DFT results

O4 Sc1 Y1 (Cm, no. 8) by HSE -> formation energy from the elements -3.03 eV per atom
Ag6 In1 Sb1 (P-6m2, no. 187), Mg_{Ag} (site 1 of 2), substitution level 1/18 by SOGGA -> electronic density of states near the Fermi level (within about 0.4 eV) 0.293 states/eV per atom
Ca5Mg (P4/mmm), (110) surface, 11.1 Å film by rMS-RPBEl (remark: doubtful) -> electronic density of states near the Fermi level (within about 0.2 eV) 0.941 states/eV per atom
(110) Ni5 Sc4 Zn1 surface (P4/mmm, no. 123), 8.8 Å slab by HSE -> electron work function 3.68 eV
Ru5 Ta2 V1 (Pbam, no. 55), Ta_{V}^0, 32-atom supercell, referenced to the pure elements by SCAN (remark: doubtful: it includes the strain energy of another functional's geometry) -> energy of formation -0.13 eV
(100) Al1 Cu2 In1 Te4 surface (I-4, no. 82), 15.2 Å slab by HSE -> mean distance to the closest neighbouring atom 2.624 Å, film thickness (nucleus to nucleus) 15.17 Å, minimum nearest-neighbour distance 2.529 Å
anti-NiAs-type niobium(III) nitride, B_{N}, substitution level 1/18 by HSE -> electronic density of states near the Fermi level (within about 0.4 eV) 0.209 states/eV per atom
Nb5 Te4 (I4/m, no. 87), Cd_{Nb} (12-fold site), substitution level 1/15 by r²SCAN -> unit-cell edge length a 10.45 Å, length of lattice vector c 3.650 Å, average distance from the impurity site to the 12 nearest atoms 3.050 Å, ΔV/V (per-atom volumes) -0.427 %